HSE06 (with PBE's spin-orbit coupling added) predicts that monoclinic NaBiO₂ (C2/c) (gap: HSE06, wavelength: 589, thickness: 500) has a theoretical direct–fundamental bandgap difference ΔEg with spin-orbit coupling (SOC) of 0.01 eV.
HSE06 (with PBE's spin-orbit coupling added) gives tetragonal Li₂SrSnS₄ (I-42m) (gap: HSE06, wavelength: 589, thickness: 500) a theoretical direct–fundamental bandgap difference ΔEg with spin-orbit coupling (SOC) of 0.00 eV.